Computed values

Calculations on a neutral nitrogen vacancy in beta-GaN (32-atom cell, N-rich) with PBEsol yield an energy of formation of 3.94 eV. Calculations on arsenic on the silicon site (site 2 of 7) in monoclinic Sn5Si7 [Cm] (14.3% As) with PBEsol yield a density of states N(E) averaged over approximately EF ± 0.4 eV of 0.252 states/eV per atom. With PBE+D3, we obtain for monoclinic In2Ga2AsPSb2 [Cm] a density of states N(E) averaged over approximately EF ± 0.4 eV of 0.090 states/eV per atom. With SCAN, we obtain for a neutral sulfur vacancy in a sheet of GeS (32-atom cell) (remark: doubtful) a VBM depth below vacuum of 4.98 eV.